rhombohedral NaTlO$_2$ (space group R$\bar{3}$m) was studied in r2SCAN, where its sodium electric field gradient (V$_{zz}$) equals -0.04 ×10²¹ V/m², its η$_Q$(Na) equals 0.00, its size of the Na NMR quadrupolar coupling C$_Q$ equals 0.102 MHz, its highest ν$_{NQR}$(Na) equals 0.051 MHz, its thallium electric field gradient (V$_{zz}$) equals 7.46 ×10²¹ V/m² and its η$_Q$(Tl) equals 0.00. Within r2SCAN, tetragonal Nb$_5$Cu$_4$Si$_4$ (space group I4/m) is found to have a copper electric field gradient (V$_{zz}$) of -1.23 ×10²¹ V/m², a η$_Q$(Cu) of 0.02, a size of the Cu NMR quadrupolar coupling C$_Q$ of 6.53 MHz, a highest ν$_{NQR}$(Cu) of 3.27 MHz, a silicon electric field gradient (V$_{zz}$) of 0.63 ×10²¹ V/m² and a η$_Q$(Si) of 0.81.